CaMo3S4 (P-1) | r2SCAN+rVV10 | magnetic moment 0.00 μB/atom
Ir3PtGaGe3 (Pm) | r2SCAN | volume 15.9 Å³/atom
CaTi2O5 (Cmmm) | HSE06 | theoretical least direct gap 3.44 eV | density 4.02 g/cm³ | energy above competing phases 113 meV/atom
RbTaSe2 (P63/mmc) | DD-r2SCANH with spin-orbit coupling | excess of the least direct gap over the band gap by DD-r2SCANH 0.17 eV
Y5Ge4Se14 (P1) | r2SCAN+rVV10 | shear modulus 22 GPa | Young's modulus 58 GPa
Ag8Ru8O27 (P-4m2) | r2SCAN+U (remark: the magnetic order is undecided) | largest atomic moment 1.54 μB | magnetisation 0.40 T | size of the spin polarisation at Fermi level 39 % | lead of parallel spins over the best other order 1 meV per magnetic atom
(211)-oriented B2 HfRu surface (Pm-3m) | r2SCAN | work function 3.46 eV
MgSc2HfTe6 (Fdd2) | r2SCAN+rVV10 | bulk modulus 40 GPa